Computed values

* polar orthorhombic (Pca21) HfO2 with Al on 12.5% of the cation sites, Ge on 6.25% of the cation sites and compensating vacancies on 3.12% of the O sites, stress-free, one quasi-random Hf26Al4Ge2O62 cell, single domain, axis 1 the long one and 3 along the polarization as counted from fluorite: DFT (LDA) (remark: not checked against measurements; the polar phase is strongly distorted) piezoelectric coefficient e33 -0.85 C m⁻², piezoelectric coefficient e31 -0.48 C m⁻², piezoelectric coefficient e32 -0.91 C m⁻², piezoelectric coefficient e15 0.05 C m⁻², piezoelectric coefficient e24 0.69 C m⁻²
* AlN (wurtzite), Ge content 6.25% of cation sites, compensating cation vacancies 2.08% of cation sites, single-domain, fully relaxed Al44Ge3N48 supercell, one special quasi-random structure: DFT-PBEsol (remark: not checked against measurements) piezoelectric coefficient e33 1.65 C m⁻², piezoelectric coefficient e31 -0.70 C m⁻², piezoelectric coefficient e15 -0.34 C m⁻², effective piezoelectric stress coefficient e31,f of a clamped film -1.20 C m⁻²
* wurtzite GaN doped with 8.33% La on the cation sites, (0001) film, +3% epitaxial strain, one Ga44La4N48 SQS supercell, single-domain state: DFT (r2SCAN) (remark: not checked against measurements) piezoelectric coefficient e33 1.22 C m⁻², piezoelectric coefficient e31 -0.16 C m⁻², piezoelectric coefficient e15 -0.15 C m⁻², effective piezoelectric stress coefficient e31,f of a clamped film -0.52 C m⁻²
* Mg,O-codoped wurtzite Al0.67Sc0.33N with 2.08% of the cation sites occupied by Mg and 2.08% of the anion sites by O, single-domain, fully relaxed Al31Sc16MgN47O supercell, one special quasi-random structure: DFT (LDA) (remark: not checked against measurements) piezoelectric coefficient e33 3.02 C m⁻², piezoelectric coefficient e31 -0.85 C m⁻², piezoelectric coefficient e15 -0.25 C m⁻², effective piezoelectric stress coefficient e31,f of a clamped film -3.29 C m⁻²
* Hf0.5Zr0.5O2:Sc (Pca2₁, 6.25% cation-site substitution, 1.56% of O sites vacant for charge balance), coherently strained (001) film, -3% biaxial, disorder represented by one Hf15Zr15Sc2O63 quasirandom cell, single ferroelectric domain, 1-axis long, 3-axis parallel to the fluorite-referenced polarization: DFT (r2SCAN) (remark: not checked against measurements; functionals disagree widely) piezoelectric coefficient e33 -0.15 C m⁻²
* wurtzite ZnO with 8.33% Na and 8.33% Y on the cation sublattice, single-domain, fully relaxed Zn40Na4Y4O48 supercell, one special quasi-random structure: DFT (LDA) (remark: not checked against measurements) piezoelectric coefficient e33 1.58 C m⁻², piezoelectric coefficient e31 -0.75 C m⁻², piezoelectric coefficient e15 -0.58 C m⁻², effective piezoelectric stress coefficient e31,f of a clamped film -1.73 C m⁻²
* polar Pca2₁ phase of Hf0.5Zr0.5O2 with 6.25 cat.% Ge, coherently strained (001) film, -3% biaxial, disorder represented by one Hf15Zr15Ge2O64 quasirandom cell, single ferroelectric domain, 1-axis long, 3-axis parallel to the fluorite-referenced polarization: DFT-PBEsol (remark: not checked against measurements; functionals disagree widely) piezoelectric coefficient e33 -0.47 C m⁻²
* ZrO2:Y (Pca2₁, 6.25% cation-site substitution, 1.56% of O sites vacant for charge balance), coherently strained (001) film, +1% biaxial, disorder represented by one Zr30Y2O63 quasirandom cell, single ferroelectric domain, 1-axis long, 3-axis parallel to the fluorite-referenced polarization: DFT (LDA) (remark: not checked against measurements) piezoelectric coefficient e33 -1.87 C m⁻², piezoelectric coefficient e31 -1.20 C m⁻², piezoelectric coefficient e32 -1.62 C m⁻², piezoelectric coefficient e15 -0.21 C m⁻², piezoelectric coefficient e24 0.69 C m⁻²
* Pca21-phase ZrO2 in which Ce fills adjacent cation planes normal to b in turn, on 6.25% of the cation sites, unstressed Zr30Ce2O64 supercell, single-domain, long axis labelled 1, positive 3 along the polarization relative to the fluorite parent phase: hybrid DFT (HSE06) (remark: not checked against measurements) piezoelectric coefficient e33 -1.56 C m⁻², piezoelectric coefficient e31 -2.01 C m⁻², piezoelectric coefficient e32 -1.85 C m⁻², piezoelectric coefficient e15 -0.30 C m⁻², piezoelectric coefficient e24 0.64 C m⁻²
* wurtzite AlN with 8.33% Mg and 8.33% Ti on the cation sublattice, single-domain, fully relaxed Al40Mg4Ti4N48 supercell, one special quasi-random structure: DFT (r2SCAN) (remark: not checked against measurements) piezoelectric coefficient e33 1.77 C m⁻², piezoelectric coefficient e31 -0.57 C m⁻², piezoelectric coefficient e15 -0.25 C m⁻², effective piezoelectric stress coefficient e31,f of a clamped film -1.22 C m⁻²
* wurtzite GaN with 25% Zn and 25% Si on the cation sublattice, single-domain, fully relaxed Ga24Zn12Si12N48 supercell, one special quasi-random structure: DFT (LDA) (remark: not checked against measurements) piezoelectric coefficient e33 0.84 C m⁻², piezoelectric coefficient e31 -0.43 C m⁻², piezoelectric coefficient e15 -0.31 C m⁻², effective piezoelectric stress coefficient e31,f of a clamped film -0.65 C m⁻²
* Hf0.5Zr0.5O2:Ca (Pca2₁, 3.12% cation-site substitution, 1.56% of O sites vacant for charge balance), coherently strained (001) film, 0% biaxial, disorder represented by one Zr16Hf15CaO63 quasirandom cell, single ferroelectric domain, 1-axis long, 3-axis parallel to the fluorite-referenced polarization: DFT (LDA) (remark: not checked against measurements) piezoelectric coefficient e33 -1.48 C m⁻², piezoelectric coefficient e31 -0.88 C m⁻², piezoelectric coefficient e32 -1.50 C m⁻², piezoelectric coefficient e15 -0.11 C m⁻², piezoelectric coefficient e24 0.71 C m⁻²
* wurtzite ZnO with Be on 41.7% of the cation sites, stress-free, one quasi-random Zn28Be20O48 cell, single domain: hybrid DFT (HSE06) (remark: not checked against measurements) piezoelectric coefficient e33 0.57 C m⁻², piezoelectric coefficient e31 -0.45 C m⁻², piezoelectric coefficient e15 -0.21 C m⁻², effective piezoelectric stress coefficient e31,f of a clamped film -0.69 C m⁻²
* oxygen-deficient ferroelectric o-phase Hf0.25Zr0.75O2 (Pca2_1), uncompensated, O-site vacancy fraction 6.25%, stress-free, one Zr24Hf8O60 SQS, monodomain, 1 = long axis, 3 = polarization direction with fluorite as the nonpolar reference: DFT (r2SCAN) (remark: not checked against measurements) piezoelectric coefficient e33 -1.94 C m⁻², piezoelectric coefficient e31 -1.54 C m⁻², piezoelectric coefficient e32 -1.70 C m⁻², piezoelectric coefficient e15 -0.25 C m⁻², piezoelectric coefficient e24 0.63 C m⁻²
* wurtzite GaN with Sc on 33.3% of the cation sites, (0001) film at 0% biaxial strain, one quasi-random Ga32Sc16N48 cell, single domain: DFT (LDA) (remark: not checked against measurements) piezoelectric coefficient e33 1.83 C m⁻², piezoelectric coefficient e31 -0.58 C m⁻², piezoelectric coefficient e15 -0.28 C m⁻², effective piezoelectric stress coefficient e31,f of a clamped film -1.62 C m⁻²
* ZrO2:Sc (Pca2₁, 6.25% cation-site substitution, 1.56% of O sites vacant for charge balance), coherently strained (111) film, +2% biaxial, disorder represented by one Zr30Sc2O63 quasirandom cell, single ferroelectric domain, 1-axis long, 3-axis parallel to the fluorite-referenced polarization: r²SCAN+rVV10 (remark: not checked against measurements) piezoelectric coefficient e33 -1.33 C m⁻², piezoelectric coefficient e31 -2.26 C m⁻², piezoelectric coefficient e32 -2.02 C m⁻², piezoelectric coefficient e15 -0.31 C m⁻², piezoelectric coefficient e24 0.80 C m⁻²
* HfO2:Ca (Pca2₁, 3.12% cation-site substitution, 1.56% of O sites vacant for charge balance), coherently strained (111) film, +1% biaxial, disorder represented by one Hf31CaO63 quasirandom cell, single ferroelectric domain, 1-axis long, 3-axis parallel to the fluorite-referenced polarization: DFT (r2SCAN) (remark: not checked against measurements) piezoelectric coefficient e33 -1.15 C m⁻², piezoelectric coefficient e31 -2.01 C m⁻², piezoelectric coefficient e32 -1.50 C m⁻², piezoelectric coefficient e15 -0.36 C m⁻², piezoelectric coefficient e24 0.55 C m⁻²
* charge-compensated Al/Y co-doped polar orthorhombic Hf0.5Zr0.5O2 (Pca2_1) with Al on 3.12% and Y on 3.12% of cation sites and vacancies on 1.56% of O sites, stress-free, one Hf15Zr15AlYO63 SQS, monodomain, 1 = long axis, 3 = polarization direction with fluorite as the nonpolar reference: DFT (r2SCAN) (remark: not checked against measurements) piezoelectric coefficient e33 -1.36 C m⁻², piezoelectric coefficient e31 -1.90 C m⁻², piezoelectric coefficient e32 -1.56 C m⁻², piezoelectric coefficient e15 -0.25 C m⁻², piezoelectric coefficient e24 0.74 C m⁻²
* wurtzite AlN with Sc on 8.33% of the cation sites, stress-free, one quasi-random Al44Sc4N48 cell, single domain: DFT (LDA) piezoelectric coefficient e33 1.90 C m⁻², piezoelectric coefficient e31 -0.71 C m⁻², piezoelectric coefficient e15 -0.34 C m⁻², effective piezoelectric stress coefficient e31,f of a clamped film -1.45 C m⁻²
* wurtzite GaN with Mg on 12.5% of the cation sites and compensating vacancies on 4.17% of the N sites, stress-free, one quasi-random Ga42Mg6N46 cell, single domain: r²SCAN+rVV10 (remark: not checked against measurements) piezoelectric coefficient e33 1.04 C m⁻², piezoelectric coefficient e31 -0.50 C m⁻², piezoelectric coefficient e15 -0.34 C m⁻², effective piezoelectric stress coefficient e31,f of a clamped film -0.80 C m⁻²
* wurtzite GaN doped with 16.7% B on the cation sites, (0001) film, -3% epitaxial strain, one Ga40B8N48 SQS supercell, single-domain state: DFT (r2SCAN) (remark: not checked against measurements) piezoelectric coefficient e33 -0.31 C m⁻², piezoelectric coefficient e31 -0.68 C m⁻², piezoelectric coefficient e15 -0.41 C m⁻², effective piezoelectric stress coefficient e31,f of a clamped film -0.60 C m⁻²
* polar orthorhombic (Pca21) ZrO2 with Ta on 12.5% of the cation sites and N on 6.25% of the anion sites, stress-free, one quasi-random Zr28Ta4O60N4 cell, single domain, axis 1 the long one and 3 along the polarization as counted from fluorite: DFT (LDA) (remark: not checked against measurements) piezoelectric coefficient e33 -1.53 C m⁻², piezoelectric coefficient e31 -1.36 C m⁻², piezoelectric coefficient e32 -1.66 C m⁻², piezoelectric coefficient e15 -0.27 C m⁻², piezoelectric coefficient e24 0.83 C m⁻²
* ZrO2:Ba (Pca2₁, 3.12% cation-site substitution, 1.56% of O sites vacant for charge balance), coherently strained (001) film, -2% biaxial, disorder represented by one Zr31BaO63 quasirandom cell, single ferroelectric domain, 1-axis long, 3-axis parallel to the fluorite-referenced polarization: r²SCAN+rVV10 (remark: not checked against measurements; functionals disagree widely) piezoelectric coefficient e33 -1.04 C m⁻²
* polar o-phase of ZrO2 (space group Pca2_1) doped with Mo at 6.25% of cation sites and charge-balanced by vacancies on 3.12% of cation sites, stress-free, one Zr29Mo2O64 SQS, monodomain, 1 = long axis, 3 = polarization direction with fluorite as the nonpolar reference: DFT (r2SCAN) (remark: not checked against measurements) piezoelectric coefficient e33 -1.92 C m⁻², piezoelectric coefficient e31 -3.21 C m⁻², piezoelectric coefficient e32 -2.62 C m⁻², piezoelectric coefficient e15 -0.46 C m⁻², piezoelectric coefficient e24 0.51 C m⁻²